DFT results

amorphous indium gallium zinc oxide with an atomic ratio of In:Ga:Zn = 2:1:3, In atom (bonded to 4 O; 2.76 Å from the defect) at interstitial H (charge -1; as H on metal; nearest metals In at 1.8 Å, Zn at 2.4 Å, Zn at 2.5 Å, In at 2.8 Å and Zn at 3.0 Å)
functional: r2SCAN meta-GGA
remark: such values missed their lab check, which had only other elements; a learned potential made the glass; usually not the lowest form at this charge
¹¹⁵In C_Q: 279 MHz
EFG asymmetry parameter η: 0.82

amorphous In-Ga mixed oxide with a molar In-to-Ga ratio of 2:1, In atom (bonded to 6 O; 3.73 Å from the defect) at an O vacancy holding one H (charge +1; as H on metal; the missing O was bonded to 4 In; nearest metals In at 2.0 Å, In at 2.3 Å, In at 2.4 Å, In at 2.5 Å and In at 3.3 Å)
functional: r2SCAN meta-GGA
remark: such values missed their lab check, which had only other elements; a learned potential made the glass; includes a lasting rearrangement of the glass
¹¹⁵In C_Q: 134 MHz
EFG asymmetry parameter η: 0.16

glassy In₂O₃, In atom (bonded to 5 O at 2.00 to 2.33 Å), no defects, quench #5
functional: r2SCAN with semicore states
remark: such values missed their lab check, which had only other elements; a learned potential made the glass
¹¹⁵In C_Q: -256 MHz

amorphous In-Ga mixed oxide with a molar In-to-Ga ratio of 1:1, In atom (with a share of the trapped electrons; neighbours O at 2.11, 2.15, 2.15, 2.26 and 2.47 Å; nearest metal Ga at 3.06 Å; 2.13 Å from the defect) at an O vacancy (charge 0; the missing O was bonded to 3 In and 1 Ga; nearest metals Ga at 1.6 Å, In at 2.1 Å, In at 2.3 Å, In at 2.6 Å and In at 3.2 Å)
functional: LAK on r2SCAN geometries
remark: such values missed their lab check, which had only other elements; a learned potential made the glass
¹¹⁵In C_Q: 172 MHz
EFG asymmetry parameter η: 0.68

amorphous indium gallium zinc oxide with an atomic ratio of In:Ga:Zn = 2:1:1, In atom (with a share of the trapped electrons; neighbours O at 2.10, 2.14, 2.23 and 2.36 Å; nearest metal In at 2.86 Å; 3.39 Å from the defect) at interstitial H (charge -1; as a hydroxyl; nearest metals Zn at 2.6 Å, Ga at 2.7 Å, In at 2.7 Å, In at 2.7 Å and Zn at 3.1 Å)
functional: HSE06 on r2SCAN geometries
remark: such values missed their lab check, which had only other elements; a learned potential made the glass; it may ionize in a larger cell; metals trap two of the electrons, and in HSE06 such forms are almost never as stable as charge +1
¹¹⁵In C_Q: -282 MHz
EFG asymmetry parameter η: 0.33

amorphous indium gallium zinc oxide with an atomic ratio of In:Ga:Zn = 4:1:1, In atom (bonded to 4 O; to 5 O without the defect; 2.48 Å from the defect) at an O vacancy holding two H (charge +2; as one H on metal and a hydroxyl; the missing O was bonded to 4 In; nearest metals In at 2.1 Å, In at 2.3 Å, In at 2.5 Å, In at 2.6 Å and Ga at 3.3 Å)
functional: HSE06 on r2SCAN geometries
remark: such values missed their lab check, which had only other elements; a learned potential made the glass
¹¹⁵In C_Q: -291 MHz

amorphous indium gallium zinc oxide with an atomic ratio of In:Ga:Zn = 3:2:1, In atom (bonded to 6 O at 2.13 to 2.34 Å), no defects, quench #7
functional: r2SCAN with semicore states
remark: such values missed their lab check, which had only other elements; a learned potential made the glass; the sign means little, as η is near 1
¹¹⁵In C_Q: -84 MHz

amorphous indium gallium zinc oxide with an atomic ratio of In:Ga:Zn = 1:4:1, In atom (bonded to 6 O; 3.50 Å from the defect) at interstitial H (charge -1; as H on metal; nearest metals In at 1.7 Å, Ga at 2.6 Å, In at 2.7 Å, Ga at 2.8 Å and Zn at 2.8 Å)
functional: LAK on r2SCAN geometries
remark: such values missed their lab check, which had only other elements; a learned potential made the glass; usually not the lowest form at this charge
¹¹⁵In C_Q: -173 MHz

amorphous In-Ga mixed oxide with a molar In-to-Ga ratio of 1:2, In atom (bonded to 5 O and 1 H; to 5 O without the defect; 2.04 Å from the defect) at an O vacancy holding one H (charge +1; as H on metal; the missing O was bonded to 3 In and 1 Ga; nearest metals Ga at 1.9 Å, In at 2.1 Å, In at 2.3 Å, In at 2.7 Å and In at 3.6 Å)
functional: r2SCAN meta-GGA
remark: such values missed their lab check, which had only other elements; a learned potential made the glass
¹¹⁵In C_Q: 184 MHz
EFG asymmetry parameter η: 0.41

amorphous indium gallium zinc oxide with an atomic ratio of In:Ga:Zn = 1:1:4, In atom (with a share of the trapped electrons; neighbours O at 2.13, 2.13 and 2.18 Å; nearest metal Ga at 2.65 Å; 3.42 Å from the defect) at interstitial H (charge -1; as a hydroxyl; nearest metals Zn at 2.5 Å, Zn at 2.7 Å, Zn at 2.8 Å, Zn at 2.8 Å and Ga at 3.0 Å)
functional: LAK on r2SCAN geometries
remark: such values missed their lab check, which had only other elements; a learned potential made the glass; metals trap two of the electrons, and in HSE06 such forms are almost never as stable as charge +1
¹¹⁵In C_Q: -317 MHz
EFG asymmetry parameter η: 0.07

amorphous indium gallium zinc oxide with an atomic ratio of In:Ga:Zn = 10:1:1, In atom (bonded to 4 O; to 5 O without the defect; 2.56 Å from the defect) at an O vacancy holding one H (charge -1; as H on metal; the missing O was bonded to 4 In; nearest metals In at 1.7 Å, In at 1.9 Å, In at 2.6 Å, In at 2.6 Å and In at 4.0 Å)
functional: HSE06 on r2SCAN geometries
remark: such values missed their lab check, which had only other elements; a learned potential made the glass; it may ionize in a larger cell; metals trap two of the electrons, and in HSE06 such forms are almost never as stable as charge +1; the sign means little, as η is near 1
¹¹⁵In C_Q: 254 MHz

amorphous In-Zn oxide (In:Zn = 5:1), In atom (bonded to 6 O; 3.47 Å from the defect) at an O vacancy holding two H (charge 0; as two H on metals; the missing O was bonded to 3 In; nearest metals In at 2.0 Å, In at 2.3 Å, In at 2.5 Å, Zn at 2.9 Å and In at 3.4 Å)
functional: LAK on r2SCAN geometries
remark: such values missed their lab check, which had only other elements; a learned potential made the glass
¹¹⁵In C_Q: 182 MHz

amorphous In-Zn mixed oxide with a molar In-to-Zn ratio of 2:1, In atom (bonded to 6 O; 3.71 Å from the defect) at an O vacancy holding one H (charge -1; as H on metal; the missing O was bonded to 4 In; nearest metals In at 2.0 Å, In at 2.2 Å, In at 2.3 Å, In at 2.6 Å and Zn at 3.5 Å)
functional: r2SCAN meta-GGA
remark: such values missed their lab check, which had only other elements; a learned potential made the glass; it may ionize in a larger cell; metals trap two of the electrons, and in HSE06 such forms are almost never as stable as charge +1; the sign means little, as η is near 1
¹¹⁵In C_Q: 106 MHz
EFG asymmetry parameter η: 0.90

amorphous In-Zn mixed oxide with a molar In-to-Zn ratio of 1:2, In atom (bonded to 6 O; 3.08 Å from the defect) at interstitial H (charge -1; as H on metal; nearest metals Zn at 1.6 Å, In at 2.2 Å, Zn at 2.4 Å, In at 3.1 Å and Zn at 3.1 Å)
functional: HSE06 on r2SCAN geometries
remark: such values missed their lab check, which had only other elements; a learned potential made the glass; usually not the lowest form at this charge
¹¹⁵In C_Q: 204 MHz

amorphous In-Zn mixed oxide with a molar In-to-Zn ratio of 1:5, In atom (with a share of the trapped electrons; neighbours O at 2.14, 2.17, 2.22 and 2.37 Å; nearest metal Zn at 2.55 Å; 3.0 Å from the defect) at an O vacancy holding one H (charge -1; as H on metal; the missing O was bonded to 4 Zn; nearest metals Zn at 1.9 Å, Zn at 1.9 Å, Zn at 2.0 Å, Zn at 2.5 Å and In at 3.0 Å)
functional: LAK on r2SCAN geometries
remark: such values missed their lab check, which had only other elements; a learned potential made the glass; it may ionize in a larger cell; metals trap two of the electrons, and in HSE06 such forms are almost never as stable as charge +1
¹¹⁵In C_Q: -312 MHz
EFG asymmetry parameter η: 0.31

amorphous indium gallium zinc oxide with an atomic ratio of In:Ga:Zn = 2:3:1, In atom (bonded to 5 O; to 6 O without the defect; 3.06 Å from the defect) at interstitial H (charge -1; as a hydroxyl; nearest metals In at 2.6 Å, Ga at 2.8 Å, In at 2.9 Å, Ga at 3.0 Å and In at 3.1 Å)
functional: LAK on r2SCAN geometries
remark: such values missed their lab check, which had only other elements; a learned potential made the glass; metals trap two of the electrons, and in HSE06 such forms are almost never as stable as charge +1; includes a lasting rearrangement of the glass
¹¹⁵In C_Q: 238 MHz

amorphous indium gallium zinc oxide with an atomic ratio of In:Ga:Zn = 5:1:3, In atom (neighbours O at 2.12, 2.18, 2.21, 2.25 and 2.26 Å; H at 1.95 Å; nearest metal In at 3.10 Å; 1.95 Å from the defect) at an O vacancy holding one H (charge +1; as H on metal; the missing O was bonded to 4 In; nearest metals In at 2.0 Å, In at 2.0 Å, In at 2.3 Å, In at 3.6 Å and In at 3.6 Å)
functional: HSE06 on r2SCAN geometries
remark: such values missed their lab check, which had only other elements; a learned potential made the glass
¹¹⁵In C_Q: 89 MHz
EFG asymmetry parameter η: 0.56

amorphous indium gallium zinc oxide with an atomic ratio of In:Ga:Zn = 5:1:6, In atom (bonded to 5 O; 3.45 Å from the defect) at interstitial H (charge -1; as a hydroxyl; nearest metals Zn at 2.5 Å, Zn at 2.6 Å, Ga at 2.7 Å, In at 2.7 Å and In at 2.8 Å)
functional: HSE06 on r2SCAN geometries
remark: such values missed their lab check, which had only other elements; a learned potential made the glass; it may ionize in a larger cell; metals trap two of the electrons, and in HSE06 such forms are almost never as stable as charge +1; includes a lasting rearrangement of the glass
¹¹⁵In C_Q: 122 MHz

amorphous indium gallium zinc oxide with an atomic ratio of In:Ga:Zn = 1:2:1, In atom (bonded to 6 O at 2.14 to 2.29 Å), no defects, quench #7
functional: r2SCAN with semicore states
remark: such values missed their lab check, which had only other elements; a learned potential made the glass
¹¹⁵In C_Q: -150 MHz

amorphous In-Zn mixed oxide with a molar In-to-Zn ratio of 1:1, In atom (bonded to 5 O; 3.93 Å from the defect) at an O vacancy with one H 2.0 Å away (charge -1; as H on metal; the missing O was bonded to 1 In and 3 Zn; the metals nearest to the vacant site are In at 1.6 Å, Zn at 1.9 Å, Zn at 2.1 Å, Zn at 2.6 Å and Zn at 3.3 Å)
functional: LAK on r2SCAN geometries
remark: such values missed their lab check, which had only other elements; a learned potential made the glass; it may ionize in a larger cell; metals trap two of the electrons, and in HSE06 such forms are almost never as stable as charge +1; the sign means little, as η is near 1
¹¹⁵In C_Q: -166 MHz

amorphous In-Ga oxide (In:Ga = 3:1), In atom (bonded to 5 O; 3.87 Å from the defect) at interstitial H (charge -1; as H on metal; nearest metals Ga at 1.7 Å, In at 2.0 Å, Ga at 2.6 Å, In at 3.6 Å and Ga at 3.7 Å)
functional: LAK on r2SCAN geometries
remark: such values missed their lab check, which had only other elements; a learned potential made the glass; usually not the lowest form at this charge; the sign means little, as η is near 1
¹¹⁵In C_Q: 105 MHz

amorphous indium gallium zinc oxide with an atomic ratio of In:Ga:Zn = 3:1:1, In atom (bonded to 5 O; 2.62 Å from the defect) at interstitial H (charge +1; as a hydroxyl; nearest metals In at 2.4 Å, Zn at 2.5 Å, Zn at 2.6 Å, In at 2.6 Å and In at 2.6 Å)
functional: r2SCAN meta-GGA
remark: such values missed their lab check, which had only other elements; a learned potential made the glass
¹¹⁵In C_Q: -275 MHz
EFG asymmetry parameter η: 0.20

amorphous indium gallium zinc oxide with an atomic ratio of In:Ga:Zn = 1:1:2, In atom (bonded to 4 O; to 5 O without the defect; 3.94 Å from the defect) at an O vacancy with one H 2.2 Å away (charge -1; as H on metal; the missing O was bonded to 2 Ga and 1 Zn; the metals nearest to the vacant site are Ga at 1.6 Å, Zn at 1.7 Å, Ga at 2.7 Å, Zn at 3.1 Å and Zn at 3.2 Å)
functional: LAK on r2SCAN geometries
remark: such values missed their lab check, which had only other elements; a learned potential made the glass; metals trap two of the electrons, and in HSE06 such forms are almost never as stable as charge +1; includes a lasting rearrangement of the glass
¹¹⁵In C_Q: -313 MHz

low-density non-crystalline InGaZnO₄ (mass density 5.24 g/cm³), In atom (bonded to 5 O; 3.28 Å from the defect) at an O vacancy holding one H (charge -1; as H on metal; the missing O was bonded to 1 In, 1 Ga and 1 Zn; nearest metals Ga at 1.5 Å, Zn at 1.7 Å, In at 2.3 Å, Zn at 3.0 Å and Zn at 3.3 Å)
functional: r2SCAN meta-GGA
remark: such values missed their lab check, which had only other elements; a learned potential made the glass; it may ionize in a larger cell; metals trap two of the electrons, and in HSE06 such forms are almost never as stable as charge +1
¹¹⁵In C_Q: -155 MHz
EFG asymmetry parameter η: 0.68

amorphous indium gallium zinc oxide with an atomic ratio of In:Ga:Zn = 1:3:2, In atom (with a share of the trapped electrons; neighbours O at 2.06, 2.24 and 2.30 Å; nearest metal In at 2.91 Å; 1.34 Å from the defect) at an O vacancy (charge 0; the missing O was bonded to 2 In and 1 Ga; nearest metals In at 1.3 Å, In at 1.8 Å, Ga at 2.9 Å, Zn at 3.3 Å and Zn at 3.5 Å)
functional: LAK on r2SCAN geometries
remark: such values missed their lab check, which had only other elements; a learned potential made the glass
¹¹⁵In C_Q: -422 MHz
EFG asymmetry parameter η: 0.29

amorphous indium gallium zinc oxide with an atomic ratio of In:Ga:Zn = 4:2:3, In atom (bonded to 5 O; 3.19 Å from the defect) at an O vacancy with one H 2.8 Å away (charge -1; as H on metal; the missing O was bonded to 3 In; the metals nearest to the vacant site are In at 1.9 Å, In at 2.0 Å, In at 2.5 Å, In at 3.1 Å and In at 3.2 Å)
functional: HSE06 on r2SCAN geometries
remark: such values missed their lab check, which had only other elements; a learned potential made the glass; metals trap two of the electrons, and in HSE06 such forms are almost never as stable as charge +1
¹¹⁵In C_Q: 91 MHz

amorphous indium gallium zinc oxide with an atomic ratio of In:Ga:Zn = 1:3:6, In atom (with a share of the trapped electrons; neighbours O at 2.14, 2.18 and 2.23 Å; nearest metal Ga at 2.65 Å; 2.83 Å from the defect) at interstitial H (charge -1; as a hydroxyl; nearest metals Zn at 2.6 Å, Zn at 2.6 Å, Zn at 2.6 Å, Ga at 2.7 Å and Zn at 2.7 Å)
functional: r2SCAN meta-GGA
remark: such values missed their lab check, which had only other elements; a learned potential made the glass; metals trap two of the electrons, and in HSE06 such forms are almost never as stable as charge +1; includes a lasting rearrangement of the glass
¹¹⁵In C_Q: 297 MHz
EFG asymmetry parameter η: 0.77